Simulation summary

Formula  Symmetry  Theory  Remark  Result
dimolybdenum carbide (010)/aluminum nitride (10-10) stack  -  r2SCAN+rVV10  this method failed a lab check: work of separation  work of separation 3.35 J/m²
Sc2TeO6  P321, trigonal  r2SCAN  -  volume 11.8 Å³ per atom